crystal, symmetry, system, method, remark, result
monoclinic HfO2(001) between Ti3AlC(001) electrodes, -, O atom (bonded to 2 Hf at 1.92 to 2.12 Å and 1 Mg at 1.95 Å; bonded to the added Mg; 3.4 Å into the monoclinic HfO2(001) from the electrode's outer plane) at Mg on Hf's site (2.9 Å into the monoclinic HfO2(001) from the electrode's outer plane) in a stack, r2SCAN ΔSCF, atoms' shifts narrowly missed their lab check; one small model of the interface; the stack's own moments are left out, O 1s core-level shift (CLS) referenced to the same atom in the defect-free cell -0.41 eV
short-circuited Cr(001)/PbZr0.5Ti0.5O3(001)/Cr(001) capacitor with a tetragonal P4mm film, -, "16 cation planes thick, ending in (Zr,Ti)O2 below and PbO above, ordered alloy, bcc Cr strained to fit the film, abrupt single-domain model, polarized away from the top interface, at the interface that the polarization points toward", r2SCAN+rVV10, not checked against measurements, "2D density of O(film)···Cr(electrode) close contacts 12.6 per nm²; shortest distance from a film oxygen atom to an electrode chromium atom 2.00 angstrom; average O–Cr contact length (O in the film, Cr in the electrode) 2.01 angstrom; 2D density of Ti(film)···Cr(electrode) close contacts 15.7 per nm²; shortest distance from a film titanium atom to an electrode chromium atom 2.60 angstrom; average Ti–Cr contact length (Ti in the film, Cr in the electrode) 2.69 angstrom"
hexagonal VN, P-6m2, "Rh diffusion via vacancies, substitutional on the N site, paired with V_N", r2SCAN meta-GGA, not checked against measurements; an upper bound; activation energies built on it missed their lab check, migration energy in the (001) plane 3.90 eV; upper limit on the migration energy for diffusion in all three dimensions 3.98 eV
MgBr2 (top)/GaSe (bottom) bilayer with antiparallel orientation and AbbA BaC stacking, -, "stacking listed bottom to top, anions in uppercase, layers strained to a common in-plane lattice constant", DFT-LDA, not checked against measurements, distance from the top atomic plane of the lower layer to the bottom atomic plane of the upper layer 3.176 angstrom; electrostatic potential step Δφ across the slab (vacuum above minus below) 118.9 mV; interlayer shear mode frequency in the rigid-layer approximation 13.6 cm-1; interlayer breathing frequency ω_LB in the rigid-layer model 28.5 cm-1
the reaction Pt(acac)2(g) + 3 HCHO(g) → Pt(s) + 3 C2H4(g) + 7 CO(g) + 4 H2(g), -, acac: acetylacetonate, r2SCAN+rVV10//rev-vdW-DF2, "this method missed its lab check, putting depositions too far uphill", "reaction energy (electronic) 7.77 eV; free energy of reaction, ΔG_r, at 200 °C and a partial pressure of 1 bar for each gas -0.47 eV; free energy of reaction, ΔG_r, at 300 °C and a partial pressure of 1 bar for each gas -1.92 eV; free energy of reaction, ΔG_r, at 400 °C and a partial pressure of 1 bar for each gas -3.38 eV"
"I-covered Au(100) at a coverage of 8.9 I atoms/nm², starting from the clean surface", -, "removal of one surface atom as AuI2(g), cell area 1.34 nm²", RPBE//r2SCAN+rVV10, "not checked against measurements; a rebuilt layer, which a real surface needn't reach; an upper bound", "lowest-energy removal cost among the sites examined, any ligands taken off the surface 0.59 eV"
cubic Ru, Fm-3m, "uniaxial tension along [111] superimposed on a constant hydrostatic pressure of 4 GPa, other stress components relaxed, stress and strain relative to the hydrostatic state", r2SCAN meta-GGA, -, "lowest phonon frequency at 2.5% tensile strain (small-supercell wavevectors, translational modes excluded, negative if imaginary) 2.06 THz"
clean (110) surface of molybdenum, -, "band of the up-and-down vibration of H bonded to three Mo (mixed with the in-plane vibration of H bonded to three Mo; one mode per cell) at the reacting site after the step C5H5* → C5H4* + H* (earlier: Cp is adsorbed alone), simulation cell of 1.1 nm²", r2SCAN+rVV10, not checked against measurements; the product may have lower forms, absolute IR intensity A per cell (E-field perpendicular to the surface) 0.0 km/mol
a bilayer of α-In2Se3-type In2Te3 (fourfold side up) on α-In2Se3-type In2Te3 (fourfold side down) sliding from AbBcA BaCcB to AbBcA CbAaC stacking, -, "sites lettered from the bottom, anions in capitals", r2SCAN+rVV10, "not checked against measurements; a layer's own planes slip at some shifts, so it may keep its form only by symmetry", "lattice constant set equal to that of the freestanding monolayer 4.324 angstrom; electrostatic potential step change (top − bottom, in vacuum) -101.0 mV; switchable 2D polarisation (half the magnitude of the change in vertical dipole per unit area) 0.447 pC/m; interlayer binding energy per unit area 16.63 meV/Å²; maximum lateral force per unit area during interlayer sliding 343 MPa"
amorphous phase of In-Ga-Zn-O with 3:2:1 cation stoichiometry, -, "O atom (bonded to 2 In and 1 Ga; 2.97 Å from the defect) at an O vacancy (charge 0; the missing O was bonded to 4 In; nearest metals In at 1.7 Å, In at 2.1 Å, In at 2.1 Å, In at 2.3 Å and Ga at 3.3 Å)", r2SCAN meta-GGA, such values missed their lab check; a learned potential made the glass, C_Q(¹⁷O) 5.23 MHz; asymmetry parameter of the nuclear quadrupole interaction 0.29
"β-Si3N4(0001) with 6.0 NH2 and 6.0 NH per nm², after adding 5.3 HCl per nm²", -, "one impact of a neutral 25 eV Ar atom, incident along the normal, on a line that passes 1.56 Å from Cl 2.5 Å above the top and 0.60 Å from H 0.7 Å above the top, slab at 0 K, at the moment of the greatest force on the projectile", PBEsol on r2SCAN geometries, "not checked against measurements; one trajectory, not a mean", E_pot relative to the resting slab plus the isolated projectile 11.05 eV
InN:O (P6₃mc) with [O] = 8.9×10²⁰ cm⁻³ (2.78% of N sites), -, "periodically doped with neutral impurities, r2SCAN cell parameters from before doping, excluding SOC", r2SCAN meta-GGA, not checked against measurements, electron Fermi energy (E_F − E_c) with the donors replaced by host atoms and their electrons compensated by jellium 1.585 eV
unsupported (111) nanosheet comprising 5 cationic layers of orthorhombic Pbcn-HfO2, -, "indexed using lattice parameters 4.9, 5.7 and 5.2 Å, applied biaxial strain of +3%, nothing adsorbed", r2SCAN on r2SCAN+rVV10 geometries, not checked against measurements; it may have no barrier to the lower form; only metastable, "surface energy (mean of both faces, relative to the equally strained crystal) 1.46 J m⁻²; formation energy from unstrained monoclinic (P21/c) bulk 616.8 meV per cation; abs(E_vac(top face) − E_vac(bottom face)) 0.00 eV"
cubic Y2O3, Ia-3, "Hf on Y's site next to interstitial H, charge -1, spin 1/2, on the Y site with 6 O at a mean 2.28 Å, about C1 symmetry, nucleus: O with 4 Y at 2.22 to 2.29 Å, 4.46 Å from the atom with the most spin", HSE06 hybrid DFT, -, smallest-magnitude principal value of the ¹⁷O hyperfine tensor -10.8 MHz; ¹⁷O principal hyperfine coupling constant (middle by magnitude) -11.1 MHz; ¹⁷O principal hyperfine coupling constant (largest in magnitude) -21.3 MHz; core contribution to the ¹⁷O Fermi contact term 2.16 MHz
gas-phase dissociative ionization e⁻ + Al(MeCp)Me2 → Al(MeCp)Me⁺ + CH3 + 2 e⁻, -, -, CCSD(T)//ωB97X-D3(BJ), not checked against measurements, thermodynamic threshold (T = 0 K) 8.26 eV
wurtzite GaN, P63mc, "Be on Ga's site next to S on N's site, charge 0, Cs symmetry", PBEsol at r2SCAN's lattice, -, average distance between the defect Be atom and 3 neighboring N atoms 1.758 angstrom